First-principles data

TaNb2Sn (space group P42/mmc) by GGA-PBE -> volume per atom 18.8 Å^3/atom
NaLu2NF4 (space group C2/c) by HSE -> calculated minimum direct band gap 3.05 eV
MnF3 (space group C2/c), element: Li by r2SCAN+U -> average binding energy of interstitial Li 4.08 eV per atom, average Li insertion potential vs. Li metal 4.08 V, relative volume change on filling with lithium 7.4 %, lithium atoms accommodated per host formula unit 0.5, energy above competing phases after full Li insertion 29 meV per atom
CoMnF6 (space group P-1) by r2SCAN+U -> density 4.02 g cm⁻³, energy above the convex hull of competing phases -36 meV per atom